Computed values

r2SCAN on r2SCAN+rVV10 geometries run on a-HfO2 with OH coverage of 6.7 nm⁻², C atom (bonded to 3 H and Si; one of 3 alike) of intact adsorbed SiMe3F, adsorbed at an areal density of 0.84/nm² (remark: one small patch, and a learned potential made the glass) finished: net Bader charge of the carbon atom in the ground state = -0.82 e, QTAIM charge of C in the presence of the core hole, including the hole's charge = -1.44 e, Bader electron gain ΔN of the adsorbate in response to core ionization (overestimates the transferred charge) = 0.07, CLS_max − CLS_min for C 1s over like atoms (initial state) = 0.39 eV